DFT results

Ba₁₃LaAcSn₁₃O₄₂ (P1) by GGA-PBEsol → net magnetic moment μ 0.00 μ_B/atom
TlGaO₂ (P-1) by r²SCAN → net magnetic moment μ 0.00 μ_B/atom
Na6AlB26N26H6(BH4)3 (P3) by r²SCAN+rVV10 → net magnetic moment μ 0.00 μ_B/atom
SrNdScGeO6 (Pc) by r²SCAN (remark: 4f moments left out) → net magnetic moment μ 0.00 μ_B/atom
MnSnO₄ (Cmmm) by HSE → net magnetic moment μ 0.00 μ_B/atom
proustite (silver thioarsenite) by r²SCAN+rVV10 → net magnetic moment μ 0.00 μ_B/atom
Al2CrTe4 (P-3m1) by r²SCAN+U+rVV10 (remark: the magnetic order is undecided) → net magnetic moment μ 0.00 μ_B/atom
In₂Ta₃HSe₆ (P6₃/mcm) by GGA-PBEsol → net magnetic moment μ 0.00 μ_B/atom
Zr₃Ni₂Si₃ (Pnma) by r²SCAN → net magnetic moment μ 0.00 μ_B/atom
MgPt2 (Fd-3m) by r²SCAN → net magnetic moment μ 0.00 μ_B/atom
CuMg₈Zn₆AlSe₁₆ (I-42m) by r²SCAN → net magnetic moment μ 0.00 μ_B/atom
CaInN (P4/nmm) by r²SCAN → net magnetic moment μ 0.00 μ_B/atom
Ti₁₀O₁₉ (P-1) by r²SCAN (remark: the magnetic order is undecided) → net magnetic moment μ 0.07 μ_B/atom
Zr₃Au₂N₂ (R-3m) by r²SCAN → net magnetic moment μ 0.00 μ_B/atom
Ni₃HgN (Pm-3m) by r²SCAN → net magnetic moment μ 0.00 μ_B/atom
RbCuHfS3 (Cmcm) by HSE → net magnetic moment μ 0.00 μ_B/atom